Ge1 Mg2 O6 Si1 (R3) | r²SCAN+rVV10 (remark: doubtful: it includes the strain energy of another functional's geometry) | E_mix (ref. MgGeO3 and MgSiO3, both R-3) 6.215 meV per atom